Simulation summary

When S on O's site next to interstitial Cu in monoclinic HfO2 (P21/c) (charge +1, on the O site with 3 Hf at 2.04 to 2.14 Å, atom: Hf with 6 O at 2.06 to 2.31 Å, 1 S at 2.43 Å and 1 Cu at 2.66 Å, 2.4 Å from the defect) is calculated with DFT-r2SCAN, the net Bader charge on Hf in the ground state is 2.53 e and the Δq_Bader(Hf) relative to the pristine bulk is -0.13 e.